Computed values

Formula & Space group & Case & Method & Remark & Lowest zone-center optical phonon frequency (negative if imaginary) [cm-1] \\
\hline
β1-Cu$_3$Al & Fm-3m & -1% [001] uniaxial strain & hybrid DFT (HSE06) & - & 153.4 \\
K2SrO2 & P-3m1 & - & DFT (PBEsol) & - & 93.81 \\
SiO$_2$ & I4$_1$/amd & - & rigid-ion Morse (force field) & doubtful: it relaxed to a cell whose proportions differ from the given one's by over 8% & 155.7 \\
TiMoSi2C4 & P3m1 & at 8 GPa & DFT (PBEsol) & - & 78.79 \\
HfTaV & Imma & - & hybrid DFT (HSE06) & - & -115.8 \\
HfTeH$_2$ & R3m & - & DFT (LDA) & - & 141.6 \\
TiCr2Mn & F-43m & - & optB88-vdW & - & 252.7 \\
Co4HfTiSi4 & Cmmm & - & MACE-MPA-0 (machine-learned potential) & - & 89.44 \\